Computed values

Ti<sub>2</sub>TaGeSi<sub>5</sub> in #5 was studied in PBEsol, where its mean atomic volume equals 14.2 Å³ per atom.
Within r²SCAN, NiCuAl<sub>2</sub> intermetallic in #8 is found to have a heat of formation of -0.41 eV atom⁻¹.